r2SCAN meta-GGA predicts that Bi2O2Se(001) surface [I4/mmm, no. 139] has an ionization energy of 5.71 eV. As measured, Bi2O2Se (I4/mmm) has an ionisation energy of 5.1 eV (n-type, valence band level).
G0W0@r²SCAN predicts that BiAlTeO6 [P312] has a bandgap calculated with G0W0 of 4.59 eV.
r2SCAN meta-GGA predicts that ScFeGe(11-21) surface [P-62m, no. 189] has an adsorption energy of the undissociated CH4 molecule with the r²SCAN meta-GGA of -0.28 eV.
r2SCAN meta-GGA gives Cd4OS3(230) surface [Pmn2_1, no. 31] a γ_surf of 0.48 J m-2.
r2SCAN meta-GGA gives ThZr2Fe9(10-11) surface [R-3m, no. 166] a work function φ of 3.27 eV.
r2SCAN meta-GGA predicts that the (110) surface of Co3Al2Si [P4/mmm] has a work function φ of 4.96 eV.
r2SCAN meta-GGA gives Fe12Rh(10-11) surface [R-3, no. 148] a γ_surf of 2.61 J m-2.
DFT-LDA predicts that YIr3B2 [P6/mmm, no. 191] has a formation energy of -0.70 eV per atom.
r²SCAN+U+rVV10 predicts that LiTiVO4 [Imma] has a formation energy of -2.84 eV per atom.
r²SCAN+rVV10 gives WPd4 [R-3m, no. 166] a bulk modulus B0 of 221 GPa.
r²SCAN+rVV10 gives CoSbS(010) surface [Pca2_1, no. 29] (nonmagnetic calculation) an ionization energy of 5.39 eV.
r2SCAN meta-GGA predicts that ordered In2Ge0.25Si1.75O7(11-2) surface [Cm, no. 8] has a γ_surf of 1.30 J m-2.
r2SCAN meta-GGA gives MoRuP [Pnma, no. 62] a density ρ of 9.36 g/cm3, an E_compound − E_competing phases of -40 meV atom⁻¹, a cohesive energy of the solid of 5.67 eV per atom and a density of states at the Fermi level of 0.41 per eV per atom.
r2SCAN meta-GGA predicts that Sc4Ni3Ru(104) surface [P4/mmm, no. 123] has an adsorption energy of the undissociated H2S molecule with the r²SCAN meta-GGA of -1.09 eV.
r²SCAN+rVV10 predicts that NaCuMnSe2 [P3m1] has a volume per atom of 20.3 A^3/atom.
r2SCAN meta-GGA gives Li2Cu3Ga(10-11) surface [R-3m, no. 166] a work function φ of 3.31 eV.
r2SCAN meta-GGA gives Zr3Mn4Ge4(121) surface [Immm, no. 71] an adsorption energy of the undissociated NH3 molecule with the r²SCAN meta-GGA of -1.24 eV.
the study of adsorption in HSE06 (starting from r²SCAN's structures) predicts that the (10-10) surface of Sc3Rh2In3 [P-62m] has an E_ads(O) from HSE06 of -1.81 eV.
r2SCAN meta-GGA predicts that the (0001) surface of DyZnGa [P63/mmc] has a γ_surf of 1.42 J m-2.
r2SCAN meta-GGA gives shandite-type Pd3Tl2S2(0001) surface a work function φ of 4.57 eV.
HSEsol gives MnZr3(P2O7)4 [P1, no. 1] a calculated VBM–CBM gap of 3.52 eV.
r2SCAN meta-GGA predicts that Sc6As5Te(131) surface [C2/m, no. 12] has a work function φ of 3.85 eV.
HSE06 hybrid DFT predicts that Rb2MoF8 [Pnma, no. 62] has a calculated minimum direct band gap of 4.33 eV and a calculated Eg^SOC of 4.33 eV.
r2SCAN meta-GGA predicts that the Al interstitial in Fe5Ga [Cmmm, no. 65] (remark: with one Fe atom pushed out of its site) has an insertion voltage V_ins (one Al atom added) of -1.13 V and a lattice volume expansion due to a single aluminum interstitial of 23.1 Å^3.